Compound	Symmetry	Case	Theory	Remark	Result
BiSc$_{3}$O$_{6}$	R$\bar{3}$	-	PBEsol	-	median energy of the optical transitions 6.537 eV
ZrMo$_{3}$S$_{2}$Te$_{6}$	P3m1	-	LDA	doubtful: it includes the strain energy of another functional's geometry	energy of formation -0.51 eV/atom
RhCoNi2Al4	Amm2	-	r2SCAN	-	calculated band gap 0.00 eV
FeZn$_{7}$	Fm$\bar{3}$m	-	PBEsol	-	bulk modulus 113 GPa
ordered Sr$_{0.5}$Ca$_{0.5}$O$_{2}$	C2	-	r2SCAN	-	hole mass (harmonic mean over directions) 1.586 m_e; shear modulus (Hill average) 39.09 GPa; Young's modulus (Hill average) 101.9 GPa; Poisson's ratio (Hill average) 0.304; longitudinal speed of sound in a polycrystal 6.038 km/s
PdPtGe	P63mc	-	MACE-MPA-0 (machine-learned potential)	-	lowest optical phonon at the zone centre (negative if imaginary) 74.05 cm⁻¹
Cs2HfBr5I	I4mm	-1% biaxial strain in the (110) plane	HSE06	-	lattice constant a 7.984 Å; lattice constant c 11.18 Å; density 4.527 g/cm³; mean distance to the nearest neighbour 2.931 Å; shortest distance from Cs to its first shell of neighbours 3.956 Å; longest distance from Cs to its first shell of neighbours 4.004 Å
NbPt$_{7}$	Fm$\bar{3}$m	-	r2SCAN	-	density of states within about 0.2 eV of the Fermi level 0.892 states/eV per atom
Ga$_{5}$B$_{3}$N$_{7}$Sb	P3m1	-	r2SCAN+rVV10	-	density of states within about 0.4 eV of the Fermi level 0.058 states/eV per atom
Sc$_{4}$AsP$_{3}$S$_{8}$Se$_{8}$	C2	-	HSE06	-	mean electron mass 1.11 m_e
Sc$_{4}$ZrLi$_{5}$	P4/mmm	-	PBEsol	-	density of states within about 0.2 eV of the Fermi level 1.316 states/eV per atom; shear modulus (Hill average) 21.71 GPa; Young's modulus (Hill average) 55.37 GPa; elastic constant C11 57.15 GPa; elastic constant C12 33.84 GPa; elastic constant C13 33.51 GPa
SrS3	P-421m	-	AM05	-	hole mass (harmonic mean over directions) 1.071 m_e; shear modulus (Hill average) 30.58 GPa; Young's modulus (Hill average) 74.98 GPa; elastic constant C11 81.05 GPa; elastic constant C12 44.35 GPa
VNi$_{2}$Se$_{6}$	C2/m	same cell size and shape as VNi$_{2}$Te$_{6}$	rVV10	-	net moment 0.17 μB/atom
BaMn$_{2}$Pb$_{2}$	I4/mmm	same cell size and shape as BaMn$_{2}$Sn$_{2}$	PBEsol	-	net moment 0.00 μB/atom
RuNiCu$_{3}$Al$_{5}$	P4mm	-	r2SCAN+rVV10	-	volume 12.7 Å³/atom
W$_{2}$HfS$_{5}$Te	Cm	-	r2SCAN+rVV10	-	calculated band gap 0.39 eV